First-principles data

Task: estimate the r²SCAN result for the (111) surface of LaNiIrAs2 (space group P4/nmm) (no spin).
Answer: surface formation energy 1.02 J m⁻²

Task: estimate the r2SCAN+rVV10 result for Eu3PtCl3 (space group I4132).
Answer: D_calc 6.21 g/cm3, energy above the lowest-energy combination of other phases 96 meV/atom, cohesive energy of the solid 4.53 eV/atom and density of states at the Fermi level 0.43 per eV per atom

Q: What does r2SCAN+rVV10 give for NaInTe2 (space group I-42d)?
A: The formation energy from the elements is -0.71 eV/atom.

Task: estimate the r2SCAN+rVV10 result for O7Pm2Sn2 (space group Fd-3m, No. 227) (remark: 4f moments left out).
Answer: magnetization M 0.00 μ_B/atom

Q: What does r²SCAN give for BeOsSi (space group I4mm, No. 107)?
A: The D_calc is 11.14 g/cm3, the energy above the lowest-energy combination of other phases is 7 meV/atom and the cohesive energy of the solid is 6.04 eV/atom.

Q: What does r2SCANh give for Bi2CdGeO6 (space group Pc, No. 7)?
A: The computed Eg (direct) is 2.96 eV, the computed band gap including spin-orbit coupling is 2.81 eV, the D_calc is 7.75 g/cm3 and the energy above the lowest-energy combination of other phases is 45 meV/atom.

Task: estimate the DD-RSH-CAM with spin-orbit coupling result for WMo2Te6 (space group Cmcm).
Answer: computed band gap Eg 1.04 eV

Task: estimate the r²SCAN result for Pb3Zr6N4 (space group P-6m2) (no spin).
Answer: average volume per atom 17.4 Å3/atom

Q: What does HSE06 give for CsLiTe (space group P4/nmm, No. 129)?
A: The computed Eg (direct) is 3.08 eV and the computed band gap including spin-orbit coupling is 2.74 eV.

Task: estimate the r2SCAN+U result for GaMoO3 (space group C2/c, No. 15).
Answer: max. atomic moment 1.76 μ_B and saturation magnetisation μ_0M_s 0.00 T

Q: What does r²SCAN give for LiCu4Sn (space group F-43m)?
A: The average volume per atom is 13.8 Å3/atom.

Task: estimate the r²SCAN result for AlCu(100) (space group P2/m, No. 10).
Answer: surface formation energy 1.08 J m⁻²

Task: estimate the r²SCAN result for Co2ScSi2Ti (space group P2_1/c, No. 14).
Answer: average volume per atom 13.7 Å3/atom

Task: estimate the r²SCAN result for CoMnTi2 (space group Fm-3m, No. 225).
Answer: average volume per atom 12.9 Å3/atom

Q: What does r²SCAN give for copper dissolved at low concentration in C6Ti7 (space group P-1, No. 2)?
A: The dissolution energy of copper is 2.85 eV, the solution enthalpy ΔH_sol of Cu at the solid solubility limit is 2.85 eV, the change in supercell volume due to one Cu atom is 9.1 Å³ and the solution enthalpy difference (at saturation minus from the element) is 0.00 eV.

Task: estimate the r²SCAN result for Si16Tc15Th8 (space group P-4m2, No. 115) (non-spin-polarized).
Answer: formation energy from the elements -0.67 eV/atom